isolated V adatom on Ni(111) | RPBE (remark: functionals disagree on its spin) | shortest adatom–Ni bond length at the global-minimum site: 2.25 angstrom | vertical adatom height in the most favourable adsorption site, referenced to the clean surface's outermost atom: 1.67 angstrom | Bader partial charge at the energetically preferred site: 0.77 e | unsigned Hirshfeld spin moment of the adatom in its ground-state adsorption site: 2.12 μB | energy in the hcp hollow less that in the fcc hollow: -0.031 eV